Computed values

We ran RPBE on perovskite CoKF₃ and found that its energy of formation is -2.13 eV/atom.
When PtCe (Cmcm, No. 63) is calculated with AM05, the spin moment of Ce is 0.36 μB.